Simulation summary

Crystal, Space group, Case, Method, Remark, Result
corundum (aluminium oxide), -, "zinc-for-aluminum substitution adjacent to a zinc-for-aluminum substitution, charge -1, spin 1/2, about C1 symmetry, nucleus: O with 3 Al at 1.82 to 1.93 Å and 1 Zn at 1.92 Å, 3.91 Å from the atom with the most spin", r2SCAN on HSE06 geometries, "HSE06, which gave the structure, may spread the hole too far; in a test radical the isotropic part was over 25% off the all-electron value", isotropic ¹⁷O hyperfine coupling a -14.0 MHz; axial ¹⁷O hyperfine coupling b (A∥ = a + 2b) -10.1 MHz
monoclinic hafnium dioxide, No. 14, "vacancy on the oxygen sublattice adjacent to a barium-for-hafnium substitution, charge +1, spin 1/2, on the O site with 3 Hf at a mean 2.08 Å, about C1 symmetry, nucleus: O with 3 Hf at 2.05 to 2.18 Å and 1 O at 2.31 Å, 2.31 Å from the atom with the most spin", PBEsol on HSE06 geometries, this charge is never the stable one, isotropic ¹⁷O hyperfine coupling a -23.7 MHz; axial ¹⁷O hyperfine coupling b (A∥ = a + 2b) -38.6 MHz; quadrupole coupling eQVzz/h of ¹⁷O -3.37 MHz; net spin on the atom (in its Voronoi cell) 0.247 electrons
monoclinic zirconium oxide, No. 14, "nitrogen-for-oxygen substitution adjacent to a fluorine-for-oxygen substitution, charge +1, spin 1/2, on the O site with 3 Zr at a mean 2.09 Å and the O site with 3 Zr at a mean 2.09 Å, about C1 symmetry, nucleus: O with 3 Zr at 2.04 to 2.18 Å, 2.73 Å from the atom with the most spin", PBEsol on HSE06 geometries, this charge is never the stable one, isotropic ¹⁷O hyperfine coupling a -12.6 MHz; axial ¹⁷O hyperfine coupling b (A∥ = a + 2b) -8.25 MHz; net spin on the atom (in its Voronoi cell) 0.052 electrons